Calculated properties

Q: What does transition-state theory on PBEsol with r²SCAN+rVV10's prefactor give for Pd/Mo(110), single adatom at a close-packed step (remark: the same calculation in r2SCAN+rVV10 missed its lab check on barriers)?
A: The terrace hopping rate per path at 25 °C is 17000 s⁻¹, the terrace hopping rate per path at 100 °C is 650000 s⁻¹, the terrace hopping rate per path at 250 °C is 4.3e+07 s⁻¹ and the terrace hopping rate per path at 400 °C is 4.3e+08 s⁻¹.

Task: estimate the r²SCAN+rVV10 result for a surface F atom (bonded to Zr of the adsorbate; 0.5 Å above the adsorbate-free surface's top heavy atom) beside reacted ZrCp(NMe2)3 (split into C9H17FN2Zr (with F from the slab, on F) and C2H6N (on Si)) on Si(100)-(2×1), with one F on each dimer atom (coverage 0.85 per nm²) (remark: other products may be lower).
Answer: d(F–Zr_ads) 2.05 angstrom

Q: What does r²SCAN give for a Ga atom (bonded to 4 O; to 5 O without the defect; 2.04 Å from the defect) at an O vacancy (charge +2; the missing O was bonded to 2 In, 1 Ga and 1 Zn; nearest metals Ga at 2.0 Å, In at 2.1 Å, Zn at 2.2 Å, In at 2.2 Å and In at 3.4 Å) in amorphous indium gallium zinc oxide with an atomic ratio of In:Ga:Zn = 3:2:1 (remark: not checked against measurements; a learned potential made the glass; without the cell's charged background, about 0.2 eV higher per unit of positive charge; with the core hole its sign may differ)?
A: The initial-state chemical shift of the Ga 1s binding energy from its mean in the defect-free film is 0.14 eV and the initial-state Ga 1s core-level binding energy shift relative to the same atom in the defect-free structure is 0.03 eV.

Task: estimate the r²SCAN+rVV10//rev-vdW-DF2 result for the reaction SiFN(CH3)2* → SiN(CH3)2* + F* on Si-terminated Mo5Si3(110) (remark: the same calculation in rev-vdW-DF2 missed its lab check).
Answer: ETS − EIS, with the adsorbed reactant as initial state 0.78 eV

Q: What does LAK on r²SCAN geometries give for an In atom (bonded to 5 O; 3.59 Å from the defect) at an O vacancy (charge +2; the missing O was bonded to 2 In and 2 Ga; nearest metals Ga at 1.7 Å, Ga at 2.2 Å, In at 2.5 Å, In at 2.9 Å and Ga at 3.1 Å) in a-In-Ga-O (cation ratio In:Ga = 1:5) (remark: such values missed their lab check, which had only other elements; a learned potential made the glass; includes a lasting rearrangement of the glass)?
A: The ¹¹⁵In NQCC (C_Q) is 210 MHz.

Task: estimate the harmonic transition-state theory on rev-vdW-DF2 result for the reaction AlH2(CH3)* → AlH2* + CH3* on Al/Cu-terminated θ-CuAl2(101) (remark: this method missed its lab check on barriers).
Answer: log10 of the forward rate constant in s⁻¹ at 200 °C 6.6, log10 of the forward rate constant in s⁻¹ at 300 °C 7.6, log10 of the forward rate constant in s⁻¹ at 400 °C 8.4, log10 of the backward rate constant in site⁻¹ s⁻¹ at 300 °C and unit coverages 9.2 and log10 γ at 300 °C, γ = reaction probability per gas-surface collision 0.0

Q: What does rev-vdW-DF2//r²SCAN+rVV10 give for the reaction O-H* + Sb(OEt)3 → O-Sb(OEt)2* + EtOH (first ligand exchange) on hydroxylated monoclinic HfO2(-111) with 2.3×10¹⁴ cm⁻² terminal and 2.3×10¹⁴ cm⁻² bridging OH groups (in-plane supercell area 1.31 nm²) (remark: not checked against measurements; other bonds change too)?
A: The reactant adsorption energy (negative if bound) is -2.09 eV, the E_rxn (separated products vs. separated reactants) is -0.92 eV, the energy of the adsorbed products relative to the separated reactants, before desorption is -1.88 eV and the ΔE_des of the gaseous product is 0.97 eV.

Task: estimate the HSE06 result for Be on Si's site next to vanadium (V, which isn't a vacancy) on Si's site in 4H-SiC [P63mc] (4H polytype, charge 0, spin 1/2, on the hexagonal site of Si and the quasi-cubic site of Si, about C1 symmetry, nucleus: Be with 3 C at 1.81 to 1.89 Å, part of the defect, 2.26 Å from the atom with the most spin).
Answer: smallest in absolute value of the three ⁹Be principal hyperfine couplings 0.94 MHz, intermediate-magnitude principal ⁹Be hyperfine value 5.53 MHz and ⁹Be hyperfine tensor principal value of greatest absolute size 5.90 MHz

Q: What does PBEsol ΔSCF on HSE06 geometries give for an O atom (bonded to 2 Al at 1.82 to 1.84 Å and 1 Ga at 1.91 Å; 3.7 Å from the defect's centre; 0.9 Å into the amorphous Al2O3 from the interface at the Ga face (0001) of Al0.25Ga0.75N) at interstitial H (charge +1; 0.7 Å into the amorphous Al2O3 from the interface at the Ga face (0001) of Al0.25Ga0.75N) in a stack of Al2O3-on-Al0.25Ga0.75N heterostructure with (0001) substrate orientation (remark: atoms' shifts narrowly missed their lab check; one small model of the interface; the glass has partly ordered; a bond of the stack has broken)?
A: The ΔEB(O 1s) referenced to the average line position inside the a-Al2O3 layer without the defect is 0.42 eV, the initial-state component of the O 1s binding-energy shift, referenced to the average peak position inside the pristine a-Al2O3 is 0.84 eV and the final-state contribution to the O 1s core-level shift relative to the mean line inside defect-free amorphous Al2O3 is -0.42 eV.

Task: estimate the r²SCAN+rVV10 result for the reaction In-O-H* + SiH3(NiPr2) → In-O-SiH3* + HNiPr2 (next cycle's ligand exchange; following O-H* + InMe3 → O-InMe2* + CH4 and then O-InMe2* + H2O → O-InMe(OH)* + CH4 and then O-InMe(OH)* + H2O → O-In(OH)2* + CH4; the grafted In is bonded to one O and one OH of the surface) on α-cristobalite SiO2(101) with 4.9 single silanols per nm² (1.63 nm² cell) (remark: the starting surface has a lower form).
Answer: vacuum-referenced highest occupied level of the unreacted slab -7.62 eV, slab LUMO energy relative to vacuum before the reaction step -2.60 eV and change in outward dipole moment per cell from the initial surface to the transition state 0.18 e Å

Task: estimate the HSE06 on r²SCAN geometries result for an O atom (bonded to 3 Ga at 1.84 to 1.91 Å) in a-In-Ga-O (cation ratio In:Ga = 1:2) (pristine, quenched model 5) (remark: such values missed their lab check; a learned potential made the glass).
Answer: ¹⁷O quadrupole coupling C_Q (eQV_zz/h) 6.40 MHz

Task: estimate the PBEsol on HSE06 geometries result for an O vacancy with added 2 H (charge +2; 0.4 Å into the amorphous Al2O3 from the interface; nearest its centre are H at 0.7 Å, H at 1.4 Å and O at 1.8 Å) in a stack of amorphous Al2O3/amorphous SiO2 heterostructure (remark: atoms' shifts narrowly missed their lab check; one small model of the interface; includes a wider rearrangement of the stack).
Answer: change in initial-state O 1s binding energy caused by the defect at one atom 4.4 Å from its centre 1.03 eV